Calculations on an O atom (bonded to 2 In, 1 Ga and 1 Zn; 3.18 Å from the defect) at an O vacancy (charge 0; the missing O was bonded to 2 In and 2 Zn; nearest metals In at 1.7 Å, Zn at 1.9 Å, In at 2.1 Å, Zn at 2.1 Å and Ga at 3.4 Å) in InGaZnO4 in a low-density amorphous state at 5.24 g/cm³ with r²SCAN (remark: not checked against measurements; a learned potential made the glass; with the core hole its sign may differ) yield an O 1s XPS binding energy shift (initial-state approximation) referenced to the mean of all O sites in the defect-free film of -0.16 eV and a change in the atom's initial-state O 1s binding energy on introducing the defect of -0.25 eV.
Calculations on the etch step (*O)2Si(OH)2 + HCOOH(g) → (*O)Si(OCHO)(OH)2 + *OH (HCOOH breaking the Si-O back bond) on α-quartz SiO2(0001) with 9.7 geminal silanols per nm² (1.44 nm² cell) with r2SCAN+rVV10 (remark: this method missed its lab check on barriers) yield an intrinsic activation barrier (referenced to the adsorbed reactants) of 2.11 eV, a TS energy relative to isolated reactants of 1.50 eV and a reverse barrier of 0.48 eV.
With r2SCAN with HSE06 band edges, we obtain for O substituting for N in alpha-Si3N4 (on the 6c site with 3 Si neighbours at a mean 1.73 Å, with the pure elements as reservoirs) (remark: not checked against measurements) an E_form (E_F at midgap) of -0.71 eV and a favored charge state for the Fermi level at the gap center of 1 e.
With HSE06, we obtain for an O vacancy in monoclinic Ga2O3 (on the O site with 4 Ga neighbours at a mean 2.01 Å, net spin 0 μB at charge +2 and 1 μB at charge +1, in a metastable form at charge +1) (remark: one charge is never the lowest (negative U); the host also self-traps holes; such barriers missed their lab check, and real ones can be far lower) a classical barrier for hole capture at charge state +1 (configuration-coordinate diagram) of 1.51 eV.
With scalar-relativistic MP2, we obtain for a pair of neutral Ca and La atoms in vacuum (lowest electronic state found, relative to the separate atoms) (remark: not checked against measurements) an energy relative to the separated atoms at R = 0.9 Å of 267.0 eV, an energy relative to the separated atoms at R = 1 Å of 181.8 eV, an energy relative to the separated atoms at R = 1.1 Å of 121.7 eV, an energy relative to the separated atoms at R = 1.2 Å of 83.48 eV, an energy relative to the separated atoms at R = 1.3 Å of 58.27 eV and an energy relative to the separated atoms at R = 1.4 Å of 41.43 eV.
Calculations on a 5-layer stack of BN in Ab Ca Bc Cb Bc stacking (sites lettered from the bottom, anions in capitals) with rev-vdW-DF2 (remark: not checked against measurements) yield a valence-band maximum (VBM) vs. vacuum above the slab of -6.036 eV and an E_C − E_vac,top of -1.874 eV.
With rev-vdW-DF2//r2SCAN+rVV10, we obtain for the reaction Si-H* + MoO2Cl2 → Si-MoO2Cl* + HCl (ligand exchange on a hydrogen-ended surface) on H-covered Si(100)-(2×1) at 1 ML (one H per dimer atom) (1.18 nm² cell) (remark: not checked against measurements) a transition-state energy relative to the adsorbed state of 1.26 eV, an E_TS relative to separated reactants of 0.88 eV, a reverse barrier from the adsorbed products of 0.44 eV and a ΔE‡_overall, largest rise from any state to a subsequent one, desorption step included of 1.26 eV.
Calculations on an O atom (of a hydroxyl; neighbours In at 2.15 Å (which has 6 O), In at 2.23 Å (5 O), In at 2.43 Å (5 O); H at 0.976 Å; 0.98 Å from the defect) at interstitial H (charge -1; as a hydroxyl; nearest metals In at 2.6 Å, In at 2.6 Å, Zn at 2.7 Å, In at 2.7 Å and Zn at 2.7 Å) in amorphous ternary oxide containing indium and zinc in a mole ratio of 1 to 1 with r²SCAN (remark: such values missed their lab check; a learned potential made the glass; the structure isn't a minimum in HSE06; it may ionize in a larger cell; metals trap two of the electrons, and in HSE06 such forms are almost never as stable as charge +1; includes a lasting rearrangement of the glass) yield a ¹⁷O C_Q of -5.63 MHz and an EFG asymmetry parameter η of 0.52.
Calculations on the etch step *MoO + *O → MoO2(g) (the Mo is an adatom, and takes O from the terrace) on Mo(110) at a terrace loading of 8.0 O/nm² (1.12 nm² cell) with rev-vdW-DF2//r2SCAN+rVV10 (remark: not checked against measurements; the open-shell product is less sure) yield an energy to desorb the gaseous product of 4.55 eV and a desorption energy of the gaseous product from its lowest adsorbed form found of 5.13 eV.
With transition-state theory on rev-vdW-DF2//r2SCAN+rVV10, we obtain for HfCl4 adsorbed on a full inhibitor layer of p-toluidine (bound by toluidine → C7H8N* + ½ H2; 2.0 per nm²), less one molecule per cell, on pristine W(110) (1.48 nm² cell) (remark: not checked against measurements; with estimated vibrations) an Arrhenius activation energy of molecular desorption at 250 °C of 3.17 eV, a log10 k_des (k_des in s⁻¹) for desorption of the intact molecule at 150 °C of -19.5, a log10 k_des (k_des in s⁻¹) for desorption of the intact molecule at 250 °C of -12.2 and a log10 k_des (k_des in s⁻¹) for desorption of the intact molecule at 350 °C of -7.3.
Calculations on an O vacancy with added H and F near the interface of amorphous Al2O3 on bixbyite In2O3(001) (0.0 Å into the bixbyite In2O3 from interface 1) with r²SCAN (remark: one site in one model; shallow levels aren't counted) yield a stable charge state across the band gap of bixbyite In2O3 of 2 e.
With optB88-vdW//rev-vdW-DF2, we obtain for the Al(C2H5)2 + TaCl5 → Al(C2H5)2Cl + TaCl4 reaction with all species adsorbed on Al-terminated Al3Ta(110) (remark: the same calculation in rev-vdW-DF2 missed its lab check) a transition-state energy relative to the separately adsorbed reactants of 0.00 eV.
Calculations on randomly placed Pt atoms on Si sites in PtSi (Pnma) (6.0 per 100 lattice sites, or 12% of the Si sites) with GGA-PBEsol (remark: the perfect host distorts too; a cell changed shape, which a film might not allow) yield a typical Si–Si NN distance of 2.80 angstrom, a typical d_NN(Si→Pt) of 2.39 angstrom and a typical Pt–Pt NN distance of 2.77 angstrom.
With DD-PBE0 on HSE06 geometries, we obtain for Ti on Hf's site in HfZrO4 (Pc) (polar orthorhombic phase, Hf and Zr in alternate (001) planes, charge -2, spin 1, about C1 symmetry, nucleus: Zr with 7 O at 2.05 to 2.34 Å, 3.38 Å from the atom with the most spin) (remark: hardly checked against measurements for such a metal; the isotropic part lacks core polarization) a b(⁹¹Zr) (axial hf coupling, A∥ = a + 2b) of -0.23 MHz.
With HSE06 on r2SCAN geometries, we obtain for an O atom (bonded to 2 In and 2 Zn; 3.70 Å from the defect) at an O vacancy (charge +2; the missing O was bonded to 1 In and 3 Zn; nearest metals In at 2.3 Å, Zn at 2.4 Å, Zn at 2.5 Å, Zn at 2.7 Å and Zn at 3.3 Å) in amorphous ternary oxide containing indium and zinc in a mole ratio of 1 to 2 (remark: such values missed their lab check; a learned potential made the glass) a ¹⁷O C_Q of 2.75 MHz.
With r²SCAN, we obtain for an In atom (bonded to 5 O; 3.84 Å from the defect) at an O vacancy holding two H (charge +2; as one H on metal and a hydroxyl; the missing O was bonded to 2 In and 2 Zn; nearest metals In at 2.2 Å, In at 2.6 Å, Zn at 2.7 Å, Zn at 3.0 Å and In at 3.8 Å) in amorphous In-Ga-Zn oxide (In:Ga:Zn = 2:1:2) (remark: not checked against measurements; a learned potential made the glass; the structure isn't a minimum in HSE06; without the cell's charged background, about 0.2 eV higher per unit of positive charge; with the core hole its sign may differ) an In 1s XPS binding energy shift (initial-state approximation) referenced to the mean of all In sites in the defect-free film of -0.11 eV and a change in the atom's initial-state In 1s binding energy on introducing the defect of 0.15 eV.
Calculations on the reaction OMe* + H* → MeOH (ligand's removal by adsorbed hydrogen; following MeOH → OMe* + H*) on bare Rh(111) surface (0.99 nm² cell) with r2SCAN+rVV10 (remark: r2SCAN+rVV10's magnetism here may be an artefact) yield a ΔZPE‡ of -0.10 eV and a zero-point energy correction to the reaction energy to the separated products of 0.09 eV.
Calculations on the reaction chain-C6* → CCCC* + C2* on Ir(211) (chain-C6: a chain of bare carbon atoms) with RPBE//rev-vdW-DF2 (remark: not checked against measurements) yield a reaction energy E_rxn, non-interacting separate adsorbates of -0.92 eV.
With BEEF-vdW on rescaled rev-vdW-DF2 geometries, we obtain for Cl in place of one Si atom 4.2 Å below the Ru/Si-terminated CsCl-type RuSi(110) surface (remark: the same calculation in rev-vdW-DF2 missed its lab check on pure metals) a formation energy of substitutional Cl on the Si site relative to HCl(g) − 1/2 H2(g) and Si(s) of 5.09 eV.
With r²SCAN, we obtain for ZnO (wurtzite), Be content 8.33% of cation sites (stress-free, one quasi-random Zn44Be4O48 cell, uniform polarization reversal through the layered hexagonal structure) (remark: the same calculation in r2SCAN+rVV10 missed its lab check; real films switch at far lower fields) an intrinsic coercive field from max. dE/dP along the path, forward switching of 22.2 MV/cm and a theoretical intrinsic coercivity from the steepest slope of the polarization-reversal path, backward of 22.0 MV/cm.
Calculations on the antiphase boundary on (110) in InSb (F-43m) (after sliding sideways from the ideal structure) with r²SCAN (remark: not checked against measurements) yield a fault energy per unit area of 223 mJ/m².
Calculations on the aqueous cleavage of the Sn-O bond of Sn(CH3)(OH)2-OSn(OH)2CH3 (a cluster model of a tin-oxo resist) by oxalic acid (3 further explicit waters, etchant at 1 mol/L, a path on which the metal first binds the new group) with ωB97M-V/C-PCM//B3LYP-D4 (remark: this method missed its lab check; the change with temperature is unreliable; the metal has fewer neighbors than in many solids, so may react far more easily than its film; the metal may hold too few waters; ωB97M-V's barriers on metals are below measured ones; forms with a further bridge, which can be much lower, were left out) yield a lg(k/s⁻¹) per bond from Eyring theory at 80 °C and c(etchant) = 1 mol/L of 7.6.
Calculations on the electron-induced loss of a singly charged fluorine cation from gas-phase YF3 leaving neutral YF2 and 2 free electrons with ωB97M-V//ωB97X-D3(BJ) (remark: not checked against measurements) yield a thermochemical threshold at 0 K of 24.14 eV.
Calculations on an extra K atom in hydrogenated amorphous carbon (a-C:H) with 36% H (mean over cells' lowest sites) with r²SCAN (remark: not checked against measurements; the glass is a bond-switching model; charge or spin leaves the guest in some cells; an electronic state is unsure) yield a charge-state transition level (+/0) referenced to the VBM of 1.70 eV.
Calculations on GaN (wurtzite), B content 4.17% of cation sites ((0001) film at +1% biaxial strain, one quasi-random Ga46B2N48 cell, lowest unconstrained path found for polarization reversal in 48 formula units) with GGA-PBEsol (remark: not checked against measurements) yield a ferroelectric switching barrier of 103.8 meV per formula unit.
Calculations on O on As's site in zinc-blende GaAs (F-43m) (charge -1, O relaxed off the site, no free-carrier scattering, 1e20 defects/cm³) with PBEsol (partly with r2SCAN force constants) + T-matrix and Boltzmann transport (remark: the same calculation in r2SCAN missed its lab check on dopants that give free carriers; from a small supercell, whose images affect the defect strongly; rough, as an atom is too loosely held to be harmonic) yield a lattice thermal conductivity κ_L at 300 K in the mass-only approximation for defect scattering of 31.6 W m-1 K-1.
Calculations on AlMe2Cl adsorbed on hydroxylated monoclinic HfO2(-111), with 2.3 terminal OH, 2.3 bridging OH and 2.3 H2O per nm² (coverage 0.76 per nm², intact) with HSE06-D3//r2SCAN+rVV10 (remark: not checked against measurements; a bond of the surface opens) yield an E_ad with ½ E([AlMe2Cl]2) as the gas-phase reference of -1.62 eV.
Calculations on the reaction MoO(NH3)* → MoO* + NH3* on Mo/N-terminated β-Mo2N(001) with harmonic transition-state theory on r2SCAN+rVV10//rev-vdW-DF2 (remark: the same calculation in rev-vdW-DF2 missed its lab check on barriers) yield a log₁₀ of the forward rate constant k_f (s⁻¹) at 200 °C of 0.9, a log₁₀ of the forward rate constant k_f (s⁻¹) at 300 °C of 3.1 and a log₁₀ of the forward rate constant k_f (s⁻¹) at 400 °C of 4.6.
Calculations on ordered Mg0.75Hg0.25 (No. 155) (r2SCAN structure) with HSE06 + Boltzmann transport with a constant mean free path (remark: not checked against measurements) yield a [ρ(B) − ρ(0)]/ρ(0) (orbital, B ⊥ J, mean of three axes, Bλ = 100 T nm) of 9.6 %, a [ρ(B) − ρ(0)]/ρ(0) (orbital, B ⊥ J, mean of three axes, Bλ = 1000 T nm) of 150 %, an orbital Δρ_∥/ρ_0 averaged over three axes at Bℓ = 100 T·nm of 5.2 % and an orbital Δρ_∥/ρ_0 averaged over three axes at Bℓ = 1000 T·nm of 62 %.
With CCSD(T)//ωB97X-D3(BJ), we obtain for the gas-phase dissociation As(OEt) → As + OEt (remark: not checked against measurements; a structure keeps a stray imaginary mode) a dissociation energy at 0 K of 2.65 eV.
Calculations on the process Si(OH)3(OCH3) + H2O → CH3OH + Si(OH)4 in the aqueous phase (undissociated molecules at 1 mol/L in pure water, no explicit solvent) with ωB97M-V/C-PCM//B3LYP-D4 (remark: checked against only a few measurements) yield a ΔG_rxn at 25 °C of -9.3 kJ/mol.
With GGA-PBEsol, we obtain for a single Ru atom adsorbed on a pseudomorphic Zn bilayer on Cu(111) (remark: the same calculation in r2SCAN+rVV10 missed its lab check on metal adatoms; the adatom is metastable, as it's lower once it enters or rearranges the surface; functionals disagree on its spin; the added element's arrangement is assumed) an adsorption energy relative to the free atom (negative = bound) of -4.560 eV.